Computed values

We ran r2SCAN molecular dynamics on the recoil ejection of W from the surface of adsorbate-free W(100) (single trajectory, 13.4 eV given to the W atom on top of the slab (9 W-W bonds to the surface), directed 25° off the outward normal along a random unobstructed azimuth, 0.80 nm² lateral cell, 0 K) and found that its W height change z(153.09 fs) − z(0) is 3.51 Å, its W height change z(194.86 fs) − z(0) is 4.00 Å, its W height change z(251.62 fs) − z(0) is 4.52 Å and its W height change z(319.02 fs) − z(0) is 5.01 Å.